Q: What does WC give for HfLi8O6 in #148?
A: The calculated electronic band gap is 5.3 eV.

Q: What does hybrid DFT (HSE06) give for titanium orthosilicate in #216 (constrained to the SnSiO4 lattice)?
A: The calculated electronic band gap is 5.3 eV.